cotunnite-type zirconium(IV) oxide by HSE06 hybrid DFT → formation energy -3.49 eV per atom [experimental value: ZrO2 (phase not stated): formation enthalpy -258.2 kcal/mol (298 K)]
hexagonal Be3NiZr2 in P6/mmm, hexagonal by r2SCAN meta-GGA → formation energy -0.24 eV per atom
rhombohedral Co3H3Ni4 in R3, rhombohedral by r2SCAN meta-GGA → formation energy 0.05 eV per atom
monoclinic BMnNbO5 in C2/c, monoclinic by r2SCAN+U → formation energy -2.62 eV per atom
AgNiCo3O8 in C2/m by r2SCAN+U → formation energy -0.84 eV per atom
InSiS3 in Fdd2, no spin by r2SCAN meta-GGA → formation energy -0.64 eV per atom
monoclinic CdNa2S2 in P2/m, monoclinic by r2SCAN+rVV10 → formation energy -1.10 eV per atom
Pr2Hf4O11 in C2 by DFT (PBE) → formation energy -3.35 eV per atom
tetragonal Cl4Cs3I3Sn2 in I4/mmm, tetragonal by HSE06 hybrid DFT → formation energy -1.42 eV per atom
RuReBr2Cl4 in C2/m by r2SCAN+rVV10 → formation energy -0.67 eV per atom
cubic Ca3In4Pt4 in I-43m, cubic by r2SCAN meta-GGA → formation energy -0.72 eV per atom
tetragonal AgI4MnNa in I-4, tetragonal by r2SCAN meta-GGA → formation energy -0.83 eV per atom